Q: What does rev-vdW-DF2 give for In substituting for one Co atom in the top layer of Co/Si-terminated CoSi2(110) (optimized geometry has In off its nominal site) (remark: this method missed its lab check on pure metals)?
A: The formation energy of substitutional In on the Co site relative to InH3(g) − 3/2 H2(g) and ferromagnetic Co(s) is -1.46 eV and the energy change on moving the impurity to this site from an equivalent site 3.8 Å below the surface is -3.21 eV.

Q: What does RPBE on rescaled rev-vdW-DF2 geometries give for Ru substituting for one Si atom at a depth of 3.4 Å in Si/Ti-terminated TiSi(210) (axis convention b < c < a) (remark: the same calculation in rev-vdW-DF2 missed its lab check on pure metals)?
A: The formation energy of substitutional Ru on the Si site (referenced to the elemental solids) is 1.29 eV and the energy change on moving the impurity to this site from an equivalent site 5.0 Å below the surface is -0.12 eV.

Q: What does RPBE on rescaled rev-vdW-DF2 geometries give for Mo/Si-terminated tetragonal MoSi2(110) with one Mo atom at 0.1 Å depth replaced by Zr (remark: the same calculation in rev-vdW-DF2 missed its lab check on pure metals)?
A: The formation energy of substitutional Zr on the Mo site (referenced to the elemental solids) is -0.55 eV and the energy change on moving the impurity to this site from an equivalent site 4.6 Å below the surface is -1.58 eV.

Task: estimate the r²SCAN+rVV10 on rescaled rev-vdW-DF2 geometries result for Pd_Si in C54-TiSi2(131) (Si/Ti termination, site depth 0.5 Å) (unit cell with a < b < c) (remark: the same calculation in rev-vdW-DF2 missed its lab check on pure metals).
Answer: formation energy of substitutional Pd on the Si site (referenced to the elemental solids) -0.08 eV and energy change on moving the impurity to this site from an equivalent site 4.6 Å below the surface -1.34 eV

Task: estimate the PBEsol on r²SCAN geometries result for Re_Ru substitutional defect in amorphous Ru50Zr50 (averaged over sites) (remark: not checked against measurements; a learned potential made the glass).
Answer: E_sub with μ_Re and μ_Ru set to the bulk elements 0.91 eV

Task: estimate the RPBE on rescaled rev-vdW-DF2 geometries result for Pd in place of one Si atom 4.6 Å below the Si-terminated NiSi2(111) surface (remark: the same calculation in rev-vdW-DF2 missed its lab check on pure metals).
Answer: formation energy of substitutional Pd on the Si site (referenced to the elemental solids) -0.53 eV

Q: What does RPBE on rescaled rev-vdW-DF2 geometries give for a single Ir dopant replacing a host atom 4.6 Å under the Ta(110) surface (remark: the same calculation in rev-vdW-DF2 missed its lab check on pure metals)?
A: The formation energy of substitutional Ir on the Ta site (referenced to the elemental solids) is -1.84 eV.

Task: estimate the PBEsol on r²SCAN geometries result for Zr_Ir substitutional defect in amorphous Ir45Ta55 (averaged over sites) (remark: not checked against measurements; a learned potential made the glass; only 2 sites gave a value).
Answer: E_sub with μ_Zr and μ_Ir set to the bulk elements 1.02 eV

Task: estimate the rev-vdW-DF2 result for a single Zr dopant replacing a host atom 0.7 Å under the Ru(10-10) surface (remark: this method missed its lab check on pure metals).
Answer: formation energy of substitutional Zr on the Ru site (referenced to the elemental solids) -1.42 eV and energy change on moving the impurity to this site from an equivalent site 4.6 Å below the surface -1.00 eV

Task: estimate the rev-vdW-DF2 result for Sc_Ti in the outermost atomic layer of Ti(0001) (remark: this method missed its lab check on pure metals; magnetic, but relaxed without spin).
Answer: formation energy of substitutional Sc on the Ti site (referenced to the elemental solids) -0.37 eV and energy change on moving the impurity to this site from an equivalent site 4.5 Å below the surface -0.57 eV

Q: What does r²SCAN+rVV10 on rescaled rev-vdW-DF2 geometries give for Nb in place of one Si atom 2.6 Å below the Si/Ti-terminated Ti5Si3(0001) surface (remark: the same calculation in rev-vdW-DF2 missed its lab check on pure metals; the slab may have a lower magnetic state)?
A: The formation energy of substitutional Nb on the Si site (referenced to the elemental solids) is 3.24 eV and the energy change on moving the impurity to this site from an equivalent site 5.1 Å below the surface is -0.33 eV.

Task: estimate the r2SCAN result for Ta_Ti substitutional defect in amorphous Ti38B25N37 (averaged over sites) (remark: not checked against measurements; a learned potential made the glass).
Answer: E_sub with μ_Ta and μ_Ti set to the bulk elements 1.20 eV

Task: estimate the r²SCAN+rVV10 on rescaled rev-vdW-DF2 geometries result for one Zr atom replacing an N atom in the topmost plane of the TiN(100) surface (optimized geometry has Zr off its nominal site) (remark: the same calculation in rev-vdW-DF2 missed its lab check on pure metals; metastable, as the impurity lies lower away from the site).
Answer: E_sub(Zr_N), references solid Zr and gaseous NH3 − 3/2 H2 5.18 eV and energy change on moving the impurity to this site from an equivalent site 4.3 Å below the surface -6.52 eV

Q: What does RPBE on r²SCAN geometries give for P_Ru substitutional defect in amorphous Ru80P20 (averaged over sites) (remark: not checked against measurements; a learned potential made the glass)?
A: The E_sub with μ_P and μ_Ru set to the bulk elements is -0.72 eV.

Task: estimate the PBEsol on r²SCAN geometries result for In on Nb's site in amorphous NbN (mean over sites) (remark: not checked against measurements; a learned potential made the glass).
Answer: E_sub with μ_In and μ_Nb set to the bulk elements 3.52 eV

Task: estimate the RPBE on rescaled rev-vdW-DF2 geometries result for the Zn_Zr defect 4.6 Å beneath the Si-terminated (021) surface of ZrSi2 (axis convention c < a < b, Zn does not stay on the substitutional site) (remark: the same calculation in rev-vdW-DF2 missed its lab check on pure metals).
Answer: formation energy of substitutional Zn on the Zr site (referenced to the elemental solids) 3.88 eV

Task: estimate the r²SCAN+rVV10 on rescaled rev-vdW-DF2 geometries result for one scandium atom incorporated in MnP-type RhSi at the silicon lattice site 4.2 Å below the (011) surface terminated by silicon (lattice constants ordered b < a < c) (remark: the same calculation in rev-vdW-DF2 missed its lab check on pure metals).
Answer: formation energy of substitutional Sc on the Si site (referenced to the elemental solids) 1.08 eV

Task: estimate the BEEF-vdW on rescaled rev-vdW-DF2 geometries result for the Pd_Co defect 4.1 Å beneath the Al/Co-terminated (110) surface of CoAl (remark: the same calculation in rev-vdW-DF2 missed its lab check on pure metals).
Answer: substitution energy of Pd for Co relative to solid Pd and ferromagnetic bulk Co -0.04 eV

Task: estimate the PBEsol on r²SCAN geometries result for In on Ta's site in amorphous Ir45Ta55 (mean over sites) (remark: not checked against measurements; a learned potential made the glass; only 2 sites gave a value).
Answer: E_sub with μ_In and μ_Ta set to the bulk elements 1.19 eV

Task: estimate the RPBE on r²SCAN geometries result for Li_Ta substitutional defect in amorphous TaB2 (averaged over sites) (remark: not checked against measurements; a learned potential made the glass).
Answer: E_sub with μ_Li and μ_Ta set to the bulk elements 0.87 eV

Q: What does r2SCAN give for Sn on Ir's site in amorphous Ir45Ta55 (mean over sites) (remark: not checked against measurements; a learned potential made the glass; only 2 sites gave a value)?
A: The E_sub with μ_Sn and μ_Ir set to the bulk elements is 1.41 eV.

Q: What does r2SCAN give for P_Mo substitutional defect in amorphous MoN (averaged over sites) (remark: not checked against measurements; a learned potential made the glass)?
A: The E_sub with μ_P and μ_Mo set to the bulk elements is 1.58 eV.

Task: estimate the RPBE on r²SCAN geometries result for Nb_W substitutional defect in amorphous W50Si20N30 (averaged over sites) (remark: not checked against measurements; a learned potential made the glass).
Answer: E_sub with μ_Nb and μ_W set to the bulk elements -1.14 eV

Q: What does rev-vdW-DF2 give for the Sc_Ti defect 1.3 Å beneath the Al-terminated (110) surface of Al3Ti (remark: this method missed its lab check on pure metals)?
A: The formation energy of substitutional Sc on the Ti site (referenced to the elemental solids) is 0.12 eV and the energy change on moving the impurity to this site from an equivalent site 4.0 Å below the surface is -0.02 eV.

Task: estimate the rev-vdW-DF2 result for Ni substituting for one N atom 2.4 Å below the N-terminated (10-11) surface of TaN in the ε phase (remark: this method missed its lab check on pure metals).
Answer: substitution energy (Ni taken from ferromagnetic solid Ni, N returned to gaseous NH3 minus 3/2 H2) 4.79 eV and energy change on moving the impurity to this site from an equivalent site 4.8 Å below the surface -0.81 eV

Task: estimate the RPBE on r²SCAN geometries result for Li_Ti substitutional defect in amorphous Ti47N33O20 (averaged over sites) (remark: not checked against measurements; a learned potential made the glass).
Answer: E_sub with μ_Li and μ_Ti set to the bulk elements 0.88 eV

Task: estimate the r²SCAN+rVV10 on rescaled rev-vdW-DF2 geometries result for Hf in place of one Al atom 2.1 Å below the Al/Ru-terminated RuAl(110) surface (remark: the same calculation in rev-vdW-DF2 missed its lab check on pure metals; the slab may have a lower magnetic state).
Answer: formation energy of substitutional Hf on the Al site (referenced to the elemental solids) -0.50 eV and energy change on moving the impurity to this site from an equivalent site 4.2 Å below the surface -0.09 eV

Q: What does r2SCAN give for Re on Ti's site in amorphous Ti38B25N37 (mean over sites) (remark: not checked against measurements; a learned potential made the glass)?
A: The E_sub with μ_Re and μ_Ti set to the bulk elements is 3.01 eV.

Task: estimate the RPBE on r²SCAN geometries result for Ta_Mo substitutional defect in amorphous Mo2C (averaged over sites) (remark: not checked against measurements; a learned potential made the glass).
Answer: E_sub with μ_Ta and μ_Mo set to the bulk elements -0.41 eV

Q: What does rev-vdW-DF2 give for the Pd_Mo substitutional defect in the outermost plane of the stepped Mo(321) facet (remark: this method missed its lab check on pure metals)?
A: The formation energy of substitutional Pd on the Mo site (referenced to the elemental solids) is -0.78 eV and the energy change on moving the impurity to this site from an equivalent site 4.0 Å below the surface is -1.57 eV.

Q: What does rev-vdW-DF2 give for Nb in place of one Pd atom 1.9 Å below the Pd(100) surface (remark: this method missed its lab check on pure metals)?
A: The formation energy of substitutional Nb on the Pd site (referenced to the elemental solids) is -3.08 eV and the energy change on moving the impurity to this site from an equivalent site 3.9 Å below the surface is -0.21 eV.

Q: What does RPBE on r²SCAN geometries give for Re_Ta substitutional defect in amorphous Cu50Ta50 (averaged over sites) (remark: not checked against measurements; a learned potential made the glass; only 2 sites gave a value)?
A: The E_sub with μ_Re and μ_Ta set to the bulk elements is -0.11 eV.